Q: What does r2SCAN+rVV10 give for a surface Ge atom (bonded to 3 Ge, and to O of the adsorbate; 0.6 Å below the adsorbate-free surface's top heavy atom) beside intact adsorbed SiMe3(OMe) on clean Ge(100)-p(2×2) with buckled dimers (at a coverage of 0.78/nm²)?
A: The shortest Ge–Ge bond length is 2.48 Å, the largest bonded Ge–Ge distance is 2.57 Å and the substrate–adsorbate bond distance d(Ge–O) is 2.10 Å.

Task: estimate the r2SCAN+rVV10 result for a single molybdenum adatom supported on monolayer PtSe2 in the 1T phase (remark: the adatom is metastable, as it's lower once it enters or rearranges the surface).
Answer: minimum adatom–Se distance in the ground-state adsorption geometry 2.46 Å, adatom z coordinate at its ground-state site, with the clean surface's topmost atom at z = 0 0.17 Å, Bader charge in the most favourable adsorption site 1.15 e and abs(ms) of the adatom from Hirshfeld partitioning, lowest-energy adsorption site 1.67 Bohr magnetons